DFT results

We ran r2SCAN+U on bonaccordite (Ni2FeO2(BO3)) and found that its valence-band effective DOS at 300 K is 9e+19 cm⁻³, its VB1–VB2 splitting in the spin channel of the VBM is 0.00 eV and its energy separation between the spin-up and spin-down valence-band maxima is 0.08 eV.